Compound; Space group; Case; Functional; Remark; Isotropic HFCC of ²⁹Si [MHz]; ²⁹Si dipolar hyperfine coupling T (A∥ = a_iso + 2T) [MHz]
4H-silicon carbide; P6_3mc, No. 186; pair made of a Be-on-Si substitution and a Ti-on-Si substitution, 4H polytype, charge 0, spin 1, on the hexagonal site of Si and the quasi-cubic site of Si, about Cs symmetry, nucleus: Si with 4 C at 1.87 to 1.90 Å, 1.87 Å from the atom with the most spin, mean of 2 alike; DD-PBE0 on HSE06 geometries; "rough, as it's sensitive to the k-mesh; the isotropic part lacks core polarization"; 11.1; -1.34
diamond cubic Si; Fd-3m; Bi on Si's site, charge 0, spin 1/2, about Td symmetry, nucleus: Si with 4 Si at 2.35 to 2.36 Å, 5.78 Å from the atom with the most spin, mean of 12 alike; hybrid DFT (HSE06); "the cell is far too small for this state; the isotropic part lacks core polarization"; -19.7; -0.13